Calculated properties

Crystal & Symmetry & Case & Functional & Remark & Result \\
\hline
VCuO2 & R-3m & temperature: 300, mass of: Cu, mass: 197.0 & Boltzmann equation in PET-OMat, on a structure that the potential relaxed and DFT didn't, with Cu's mass set to 197 & - & relative coherence contribution to the lattice thermal conductivity at room temperature (BTE, machine-learned potential, mass of one element modified) 0.91 %; MLP-BTE ratio of four-phonon to total scattering for heat-conducting modes at room temperature, with the mass of one atomic species altered 15.1 %; mean free path above which phonons carry half of the heat at room temperature (Boltzmann transport equation, machine-learned potential, altered mass for one element) 26.8 nm; phonon BTE thermal conductivity in the a direction at room temperature from an ML potential with a modified mass for one atomic species 14.75 W/(m K); MLIP-based phonon thermal conductivity in the b direction at room temperature from Boltzmann transport theory with one element's mass artificially altered 14.75 W/(m K); lattice thermal conductivity along the c axis at room temperature (BTE, machine-learning potential) with the atomic mass of one element changed 20.93 W/(m K) \\
BeTaB & I-4m2 & (118) facet & DFT-r2SCAN & - & surface energy σ 3.67 J/m² \\
BiCs2Sb & P2_12_12_1 & - & r²SCAN+rVV10 & - & magnetization M 0.00 μB per atom \\
Na3CN5 & Pm-3m & (110) facet & DFT-r2SCAN & may be polar & surface energy σ 0.66 J/m² \\
Co2CuP2N5 & Cmc2_1 & - & r²SCAN+rVV10 & - & mean atomic volume 9.9 Å³/atom \\
titanium dioxide-II & Pbcn & carriers: both & PBEsol, with the gap widened to HSE06's & - & high-frequency dielectric constant with the band gap corrected to the HSE06 value 6.0; static relative permittivity ε_r with the bandgap opened to match HSE06 69.0 \\
Pm3S4 & I-42d & - & r²SCAN+rVV10 & 4f levels left out & calculated bandgap energy 0.00 eV \\
ordered Zr0.25Ti0.75 & Pmmn & (001) facet & DFT-r2SCAN & - & vacuum work function 3.65 eV \\
Mn3Mg2O8 & R-3m & temperature: 300 & Boltzmann equation in PET-OMat, on a structure that the potential relaxed and DFT didn't & - & mean LTC at room temperature (phonon Boltzmann equation, machine-learned force field) 19.10 W/(m K); κ_ph at room temperature along the most thermally conductive direction, from the BTE using a machine learning potential (MLP) 21.91 W/(m K); κ_L along the lowest-κ direction at room temperature (MLIP, BTE) 13.47 W/(m K); lattice thermal conductivity anisotropy ratio κ_max/κ_min at room temperature (BTE, machine-learned potential) 1.63; κ_L,avg (300 K, isotopically pure, BTE, MLIP) 19.20 W/(m K); average fractional linewidth Γ/ω at room temperature from the phonon BTE with an ML potential 1.03 % \\
Ir2W5B14 & P2_1/m & - & DFT-r2SCAN & - & mean atomic volume 9.4 Å³/atom \\
VCdO3 & Pnma & - & r²SCAN+U & without LO-TO splitting & highest Γ-point phonon frequency 896 cm⁻¹ \\
BeScB2 & P-3m1 & spin-orbit: if heavy & linear response in r²SCAN & - & λ_e-ph 0.52 \\
Si2BP & I-42d & - & DFT-r2SCAN & - & formation enthalpy -0.20 eV atom⁻¹ \\
AlK6O3 & P-1 & - & DFT-r2SCAN & - & calculated bandgap energy 0.00 eV \\
ordered CdSe1.5S0.5 & Pm & - & r²SCAN+rVV10 & - & modulus of rigidity 17 GPa; Young's modulus of elasticity 48 GPa \\
Ru3ZrSc2 & P-3m1 & - & DFT-r2SCAN & - & magnetization M 0.00 μB per atom \\
NaSiN & R3m & - & HSE06+D3 & - & highest zone-centre vibrational wavenumber from HSE06, excluding the LO shift 743 cm⁻¹; HSE06-calculated ratio of the strongest infrared line's strength to the summed strength of all lines 79 %; IR intensity of the strongest mode (HSE06) 1758 km/mol per formula unit; volume-normalized sum of all IR mode intensities calculated with HSE06 61.60 km/mol per Å³; position of the strongest IR peak (HSE06) 632 cm⁻¹ \\
Re2ScC2 & R-3m & - & DFT-r2SCAN & - & ρ 12.58 g/cm³; energy relative to the most stable decomposition products 138 meV/atom; E_coh per atom 7.10 eV atom⁻¹; DOS at the Fermi level 0.50 per eV per atom \\
K2SiS4 & P-1 & - & DFT-r2SCAN & - & magnetization M 0.00 μB per atom \\
chalcopyrite NaPN2 & - & - & r²SCAN+rVV10 & - & formation enthalpy -0.86 eV atom⁻¹ \\
K2PdC2 & P-3m1 & - & DFT-r2SCAN & - & magnetization M 0.00 μB per atom \\
Ga6Ba4O12Te & I-43m & - & DFT-r2SCAN & - & magnetization M 0.00 μB per atom \\
MnCo2 & I4/mmm & - & DFT-r2SCAN & - & calculated bandgap energy 0.00 eV \\
Sc3AlO & Pm-3m & spin-orbit: if heavy & isotropic Eliashberg theory in r²SCAN & - & isotropic Eliashberg T_c (r2SCAN, SOC-corrected where applicable) 0.5 K \\